Q: What does HSE06+D3 give for GeIBr2 [C2/m]?
A: The CBM effective mass is 1.02 mₑ.

Task: estimate the PBEsol+DMFT result for the Ru-Co-Ni compound RuCo4Ni [P3m1].
Answer: largest paramagnetic-state d-shell local moment at long times 0.820 μB, largest instantaneous d-shell magnetic moment 1.630 μB and m*/m_band 1.983

Q: What does PET-MAD-S 1.6 (machine-learned potential) give for AgBi2F8 (silver bismuth fluoride) [C2/m] (pressurized to 10 GPa)?
A: The volume per atom is 11.8 Å³ per atom.

Q: What does DFT (PBEsol) give for Sc4InC2Pb [P-6m2]?
A: The electronic density of states near the Fermi level (within about 0.2 eV) is 0.477 states/eV per atom, the modulus of rigidity (Hill average) is 59.21 GPa, the Hill-averaged Young's modulus is 146.4 GPa, the elastic stiffness constant C11 is 189.8 GPa, the elastic stiffness constant C12 is 61.74 GPa and the elastic stiffness constant C13 is 39.74 GPa.

Q: What does DFT-LDA give for L12 Rh3V (under biaxial strain of +1.6% in the (001) plane, other dimensions fixed)?
A: The average electron speed at the Fermi level is 4.606 10⁵ m/s.

Q: What does PET-MAD-S 1.6 (machine-learned potential) give for B4NP2Sb [Pmm2]?
A: The volume per atom is 11.6 Å³ per atom.

Task: estimate the DFT (PBEsol) result for Hg2ZnO3 (mercury zinc oxide) [Cmc2_1] (remark: doubtful).
Answer: transverse wave speed cT in a polycrystalline solid 1.119 km s⁻¹ and elastic-constant Debye temperature TD 152.6 K

Task: estimate the hybrid DFT (HSE06) result for ordered MgHf0.5Zr0.5N2 [P2/m] (biaxially strained by +1% in the (001) plane) (remark: doubtful).
Answer: CBM effective mass 0.36 mₑ